DFT results

We ran PET-OMat-S (machine-learned potential) on Sr6S5Se [C2/m] and found that its K0 is 45 GPa.
We ran GGA-PBEsol on Ca2SiSe4 [Cmmm] and found that its K0 is 43 GPa.
We ran PET-OMat-S (machine-learned potential) on PtCuZn3 [C2/c] and found that its K0 is 124 GPa.
When Mg6InBi5 [P-1] is calculated with GGA-PBEsol, the K0 is 41 GPa.
We ran r²SCAN on Ta2MoWSi2C6 [Cm] and found that its K0 is 223 GPa.
When Fe5Si [Cmmm] is calculated with r²SCAN (remark: doubtful: it relaxed to a cell whose proportions differ from the given one's by over 8%), the K0 is 160 GPa.
When Ca4Cd2AsPSb2 [Cm] is calculated with PET-OMAD-S (machine-learned potential), the K0 is 43 GPa.
We ran SevenNet-0 (machine-learned potential) on ScAl2GaO6 [R3] and found that its K0 is 205 GPa.
We ran GGA-PBEsol on Mg4GaPb [P4/mmm] and found that its K0 is 41 GPa.
We ran PET-OMat-S (machine-learned potential) on Pb5SSe4 [I4/m] and found that its K0 is 45 GPa.
When YScInN3 [Pmmn] is calculated with GGA-PBEsol, the K0 is 183 GPa.
We ran r²SCAN on Mg8SeTe7 [Pmm2] and found that its K0 is 39 GPa.
We ran PET-OMAD-S (machine-learned potential) on NaAu3TiTe4 [P-43m] and found that its K0 is 36 GPa.
When Cd4S2TeSe [I-4] is calculated with r²SCAN, the K0 is 53 GPa.
When MgHg2Zn2Te5 [Imm2] is calculated with SevenNet-0 (machine-learned potential), the K0 is 36 GPa.
We ran MACE-MPA-0 (machine-learned potential) on Ti3Mn5 [Im-3m] and found that its K0 is 167 GPa.